compound & symmetry & case & method & remark & softest optical mode frequency at q = 0 (negative if unstable) [cm⁻¹] \\
\hline
tetragonal Ga2MgGe & P4/mmm & - & r2SCAN & doubtful: it relaxed to a cell whose proportions differ from the given one's by over 8% & -82.55 \\
trigonal Pt3SeS3Te2 & P3m1 & (0001) in-plane biaxial strain of +1.2% & r²SCAN+D3(BJ) & - & 33.11 \\